DFT results

We ran hybrid DFT (HSE06) on an adatom of H on free-standing monolayer ZrNCl (β) (remark: the same atoms are lower as another defect; such sites, shapes and spins missed their lab check) and found that its perpendicular height of the H atom above the sheet's outermost atomic plane for q = 0 is 3.50 Å, its Bader charge of the H atom in charge state 0 is 0.00 e, its spin magnetic moment per supercell, charge state -1 is 0.0 Bohr magnetons, its nearest-neighbour H–Zr distance in charge state -1 is 1.80 Å, its perpendicular height of the H atom above the sheet's outermost atomic plane for q = -1 is 0.41 Å and its Bader charge of the H atom in charge state -1 is -0.45 e.